{"compound": "TaTiNb2C2", "space_group": "P3m1", "system": "1 + 1 superlattice", "method": "PBE", "density of states within about 0.4 eV of the Fermi energy [states/eV per atom]": 0.600}
{"compound": "MnNF", "space_group": "#65", "method": "PBEsol+U", "density of states within about 0.4 eV of the Fermi energy [states/eV per atom]": 0.341, "spin polarization P close to the Fermi level [%]": 99.96, "maximum atom-resolved spin moment [μ_B]": 3.835}
{"compound": "NiNbHf₂Si₄", "space_group": "#6", "method": "PBEsol", "density of states within about 0.4 eV of the Fermi energy [states/eV per atom]": 0.438}
{"compound": "ordered PdSi₀.₅Ge₀.₅", "space_group": "#26", "system": "3 + 3 superlattice", "method": "PBEsol", "density of states within about 0.4 eV of the Fermi energy [states/eV per atom]": 0.259}
{"compound": "Zr₄CN₃", "space_group": "#12", "method": "SCAN", "density of states within about 0.4 eV of the Fermi energy [states/eV per atom]": 0.282}
{"compound": "Co₂Al₂WTi", "space_group": "#44", "system": "1 + 1 superlattice", "method": "PBE", "density of states within about 0.4 eV of the Fermi energy [states/eV per atom]": 1.168}
{"compound": "Co₂LaGe₂", "space_group": "#139", "method": "r²SCAN", "density of states within about 0.4 eV of the Fermi energy [states/eV per atom]": 0.742}
{"compound": "Al₄V₂ScHfSb₄", "space_group": "#21", "system": "2 + 2 superlattice", "method": "PBEsol", "density of states within about 0.4 eV of the Fermi energy [states/eV per atom]": 0.537}
{"compound": "Cu2MnSnSe2S2", "space_group": "P-421m", "system": "2 + 2 superlattice", "method": "PBE", "density of states within about 0.4 eV of the Fermi energy [states/eV per atom]": 0.202, "spin polarization P close to the Fermi level [%]": 10.91, "maximum atom-resolved spin moment [μ_B]": 4.114}
{"compound": "SnZrHf₂H₈", "space_group": "#166", "system": "1 + 1 superlattice", "method": "r2SCAN+SOC", "density of states within about 0.4 eV of the Fermi energy [states/eV per atom]": 0.244}
{"compound": "SnZrSe₄", "space_group": "#10", "method": "LDA", "density of states within about 0.4 eV of the Fermi energy [states/eV per atom]": 0.283}
{"compound": "AlZrHfAsTe₂", "space_group": "#25", "system": "1 + 1 superlattice", "method": "PBEsol", "density of states within about 0.4 eV of the Fermi energy [states/eV per atom]": 0.224}
{"compound": "vacancy-ordered double perovskite WCs₂Cl₆", "space_group": "#225", "method": "PBEsol", "remark": "doubtful", "density of states within about 0.4 eV of the Fermi energy [states/eV per atom]": 0.791}
{"compound": "MoTiSe₂S₂", "space_group": "#187", "system": "2 + 2 superlattice", "method": "PBE+D3(BJ)", "density of states within about 0.4 eV of the Fermi energy [states/eV per atom]": 0.272}
{"compound": "L10 PdNi", "system": "1 + 1 superlattice", "method": "RPBE", "density of states within about 0.4 eV of the Fermi energy [states/eV per atom]": 1.514, "spin polarization P close to the Fermi level [%]": -65.79, "maximum atom-resolved spin moment [μ_B]": 0.875}
{"compound": "ordered Sn₀.₅Ge₀.₅Se₂", "space_group": "#164", "system": "2 + 2 superlattice", "method": "PBE+D3(BJ)", "density of states within about 0.4 eV of the Fermi energy [states/eV per atom]": 0.248}